Calculated properties

DFT-r2SCAN predicts that an In atom (bonded to 6 O; 3.64 Å from the defect) at an O vacancy holding one H (charge -1; as H on metal; the missing O was bonded to 3 In and 1 Zn; nearest metals In at 1.9 Å, Zn at 2.2 Å, In at 2.3 Å, In at 2.5 Å and Ga at 3.2 Å) in amorphous indium gallium zinc oxide with an atomic ratio of In:Ga:Zn = 4:1:1 (remark: such values missed their lab check, which had only other elements; a learned potential made the glass; it may ionize in a larger cell; metals trap two of the electrons, and in HSE06 such forms are almost never as stable as charge +1) has a ¹¹⁵In quadrupolar coupling constant C_Q of 293 MHz and an EFG tensor asymmetry of 0.71.